Calculated properties

compound; case; method; remark; φBn at the interface where P points from the electrode into the film [eV]; electron barrier height for polarization directed toward the interface [eV]; Φp (P pointing away from the interface) [eV]; hole injection barrier at the electrode to which the polarization points [eV]
short-circuited Pt(001)/BaTiO3(001)/Pt(001) capacitor with a tetragonal P4mm film; 17 cation planes thick, ending in TiO2, fcc Pt strained to fit the film, abrupt single-domain model, with Hf in place of all the outermost cations at its top interface, polarized toward the top interface, reached by spontaneous reversal from the opposite polarity; LDA on r2SCAN+rVV10 geometries; "the same calculation in HSE06 missed its lab check; a band edge may be pinned at the Fermi level"; 0.25; 0.32; 1.53; 1.46
orthorhombic (Pca2_1) HfO2(001) ferroelectric capacitor with Ti-terminated TiN(111) electrodes at zero bias; 8 cation planes thick, rock-salt TiN strained to fit the film, abrupt single-domain model, polarization counted from cubic fluorite, with 1/2 O removed and 1/2 N added for each outermost cation at its top interface, polarized away from the top interface; HSE06 band edges on the r2SCAN+rVV10 line-up; this method missed its lab check; 1.97; 1.70; 4.17; 4.43
W(110)/w-ZnO(0001)/W(110) capacitor in short circuit; 8 cation planes thick, bcc W strained to fit the film, single domain; PBEsol on r2SCAN+rVV10 geometries; "the same calculation in HSE06 missed its lab check; an interface reacted; sensitive to the k-mesh; a band edge is near the Fermi level in r2SCAN+rVV10, so carriers may spill into the film"; -0.94; -0.77; 1.64; 1.47
a shorted capacitor of wurtzite Al0.86B0.14N (0001) between WSi2(110) electrodes; 8 cation planes thick, ordered alloy with zigzag chains of the rarer cation, tetragonal WSi2 strained to fit the film, single domain; TASK on r2SCAN+rVV10 geometries; "the same calculation in HSE06 missed its lab check; an interface reacted"; 3.87; 3.30; 2.22; 2.79
a shorted capacitor of polar (Pca21) Hf0.5Zr0.5O2 (001) between Mo(110) electrodes; 8 cation planes thick, ordered alloy, bcc Mo strained to fit the film, abrupt single-domain model, polarization counted from cubic fluorite, with Mo in place of all the outermost cations and 1 O added for each outermost cation at its top interface, polarized away from the top interface; r2SCAN+rVV10; "the same calculation in HSE06 missed its lab check; sensitive to spin; the film became distorted at an interface"; 2.73; 1.42; 1.89; 3.20
orthorhombic (Pca2_1) Hf0.5Zr0.5O2(001) ferroelectric capacitor with O-terminated IrO2(100) electrodes at zero bias; 8 cation planes thick, ordered alloy, rutile IrO2 strained to fit the film, abrupt single-domain model, polarization counted from cubic fluorite, with 1/2 O removed for each outermost cation at its top interface, polarized away from the top interface; LDA on r2SCAN+rVV10 geometries; the same calculation in HSE06 missed its lab check; 1.98; 1.05; 1.99; 2.91
short-circuited Pt(111)/Hf0.5Zr0.5O2(111)/Pt(111) capacitor with the film in the ferroelectric Pca2_1 phase; 6 cation planes thick, ordered alloy, fcc Pt strained to fit the film, abrupt single-domain model, polarization counted from cubic fluorite, with Si in place of all the outermost cations at its top interface, polarized away from the top interface; TASK on r2SCAN+rVV10 geometries; "the same calculation in HSE06 missed its lab check; an electrode reconstructed; rough, as the potential in the film isn't linear; the film became distorted at an interface"; 4.13; 2.95; 1.01; 2.20
capacitor at V = 0 (film: wurtzite Al0.67Sc0.33N (0001), both electrodes: TiN (111) with Ti termination); 8 cation planes thick, ordered alloy with zigzag chains of the rarer cation, rock-salt TiN strained to fit the film, single domain, with Si in place of all the outermost cations at its top interface, polarized toward the top interface; LDA on r2SCAN+rVV10 geometries; "the same calculation in HSE06 missed its lab check; the electrode is strained by up to 5.6%"; 0.46; 1.55; 2.31; 1.23
capacitor at V = 0 (film: wurtzite ZnO (0001), both electrodes: HfN (111) with Hf termination); 8 cation planes thick, rock-salt HfN strained to fit the film, single domain; HSE06 band edges on the r2SCAN+rVV10 line-up; "this method missed its lab check; an interface reacted; sensitive to the k-mesh; a band edge is near the Fermi level in r2SCAN+rVV10, so carriers may spill into the film"; 0.37; 0.20; 2.18; 2.35
short-circuited Rh(001)/PbZr0.5Ti0.5O3(001)/Rh(001) capacitor with a tetragonal P4mm film; 17 cation planes thick, ending in PbO, ordered alloy, fcc Rh strained to fit the film, single domain; r2SCAN+rVV10; "the same calculation in HSE06 missed its lab check; the electrode is strained by up to 6.0%; an interface reacted"; 1.19; 1.27; 1.61; 1.53
a shorted capacitor of polar (Pca21) ZrO2 (111) between V(111) electrodes; 6 cation planes thick, bcc V strained to fit the film, abrupt single-domain model, polarization counted from cubic fluorite; PBEsol with a finer k-mesh on r2SCAN+rVV10 geometries; "the same calculation in HSE06 missed its lab check; an electrode reconstructed"; 0.71; 0.84; 3.09; 2.96